[r²SCAN+rVV10] ZnTe [P-3m1]: calculated band gap = 1.24 eV; vs lab value: ZnTe (F-43m): band gap 2.3 eV (bulk)
[DFT-r2SCAN] TiPdZn2 [Pmmn]: calculated band gap = 0.00 eV
[DFT-r2SCAN] In3Ga2Sb5 [I-4m2, #119]: density = 5.563 g/cm³, mean distance to the nearest neighbour = 2.743 Å, lattice constant a = 4.515 Å, lattice constant c = 32.00 Å, mean distance from the Sb site to its 4 nearest neighbours = 2.768 Å
[DFT-r2SCAN] SrMg5Sb4 [P-3m1, #164]: electron effective mass = 0.34 electron masses
[DFT-r2SCAN] CaZnAl2 [R-3m, #166]: resistivity times mean free path, ρλ (in the basal plane) = 15.57 10⁻¹⁶ Ω m², resistivity times mean free path, ρλ (along c) = 16.20 10⁻¹⁶ Ω m²
[PBEsol+DMFT] MoP2 [Cmc21, #36], biaxially strained by -2% in the (100) plane: largest lasting moment of a d shell in the paramagnet = 0.059 μB, largest instantaneous moment of a d shell = 1.700 μB, mass enhancement of the quasiparticles = 1.077
[DFT (LDA)] Te2Se [P63mc, #186], at 1.5 GPa: volume = 28.0 Å³ per atom
[GW (G0W0 from r²SCAN)] Cu3TaSe2Te2 [Cmm2, #35]: calculated smallest direct gap = 2.334 eV